formula  symmetry  system  theory  result
HfAs2  P4/nmm  (001) surface  RPBE  adsorption energy of H by RPBE -0.34 eV; adsorption energy of CO by RPBE -0.50 eV; adsorption energy of H less that of CO by RPBE 0.16 eV
Sn5Ni5Nb4  I-4, No. 82  -  the study of doping limits (r2SCAN, against HSE06's band edges)  n-type doping limit below the conduction-band bottom -0.66 eV; p-type doping limit above the valence-band top 0.44 eV